the product complex of the gas-phase protolysis Rh(CH2CHCHCH2)Cp + HI → Rh(CH2CHCHCH2)I + CpH, singlet | r2SCAN-D4//ωB97X-D3(BJ) (remark: not checked against measurements) | ΔH_298 with respect to the isolated reactants -56.5 kJ/mol
reactant complex of the gas-phase abstraction Al(CH3CH(CH3)O)(CH3)2 + Br → Al(CH3CH(CH3)O)(CH2)(CH3) + HBr, S = 1/2 | r2SCAN-D4//ωB97X-D3(BJ) (remark: not checked against measurements) | ΔH_298 with respect to the isolated reactants -153.1 kJ/mol